Simulation summary

Compound & System & Method & Remark & Sulfur–germanium bond length [angstrom] & S(surface)-W(adsorbate) bond distance [angstrom] \\
\hline
SH/H-terminated Ge(100)-(2×1) (one of each per dimer, all SH on the same side of the dimer row) & surface S atom (bonded to Ge, and to W of the adsorbate; 0.1 Å above the adsorbate-free surface's top heavy atom) beside the adsorbed product of the step S-H* + WF6 → S-WF5* + HF, coverage 0.78 × 10¹⁴ cm⁻² & r2SCAN+rVV10 & the product may have lower forms & 2.29 & 2.28 \\